- GaAl2MoSc2 [C2/m]: SCAN (remark: doubtful: it includes the strain energy of another functional's geometry) E_mix (ref. Sc2MoAl3 and Sc2MoGa3, both R-3m) -16.09 meV/atom